* dried a-SiO2 slab with a free OH coverage of 1.4 nm⁻² and strained Si exposed at the surface, surface Si atom (bonded to 4 O, and to S of the adsorbate; 1.5 Å below the adsorbate-free surface's top heavy atom) beside intact adsorbed HexSH, coverage 0.69 per nm²: HSE06 ΔSCF on r2SCAN+rVV10 geometries (remark: its lab check passed, but had no case like this; one small patch, and a learned potential made the glass; the surface is metastable, as it has a lower form) core-level Si 2p3/2 binding energy (from the vacuum level of the adsorbate-free surface, calibrated to one measured line) 109.31 eV, core-level Si 2p3/2 binding-energy shift (relative to the substrate's own line) 0.46 eV
* amorphous Si3N4 with 4.3 F and 4.3 NH per nm², surface Si atom (bonded to F and 2 N, and to O of the adsorbate; 0.7 Å below the adsorbate-free surface's top heavy atom) beside reacted H2O (split into OH (on Si) and H (on N)), coverage 0.86 per nm²: r2SCAN ΔSCF on r2SCAN+rVV10 geometries (remark: its lab check passed, but had no case like this; one small patch, and a learned potential made the glass; the surface is metastable, as it has a lower form; other products may be lower) core-level Si 2p3/2 binding energy (from the vacuum level of the adsorbate-free surface, calibrated to one measured line) 108.26 eV, core-level Si 2p3/2 binding-energy shift (relative to the substrate's own line) 1.24 eV, initial-state part of the Si 2p3/2 shift (relative to the substrate's own line) 0.56 eV, final-state (screening) part of the Si 2p3/2 shift (relative to the substrate's own line) 0.68 eV
* clean C54-TiSi2(001) slab, surface Si atom (bonded to 2 Si and 4 Ti, and to B of the adsorbate; 0.1 Å below the adsorbate-free surface's top heavy atom) beside intact adsorbed BCl3, coverage 0.64 per nm²: PBEsol ΔSCF on r2SCAN+rVV10 geometries (remark: its lab check passed, but had no case like this; the thin slab distorts; the surface is metastable, as it has a lower form) core-level Si 2p3/2 binding energy (from the Fermi level, calibrated to one measured line) 99.11 eV, core-level Si 2p3/2 binding-energy shift (relative to the substrate's own line) -0.05 eV
* (OH + H)/Si(100)-(2×1) (one pair per dimer, all OH on one side of the row), surface Si atom (bonded to O and 2 Si, and to O of the adsorbate; 1.5 Å below the adsorbate-free surface's top heavy atom) beside reacted MoO2Cl2 (inserted into a surface Si-Si bond), coverage 0.85 per nm²: PBEsol ΔSCF on r2SCAN+rVV10 geometries (remark: its lab check passed, but had no case like this; other products may be lower) core-level Si 2p3/2 binding energy (from the vacuum level of the adsorbate-free surface, calibrated to one measured line) 105.28 eV, core-level Si 2p3/2 binding-energy shift (relative to the substrate's own line) 1.57 eV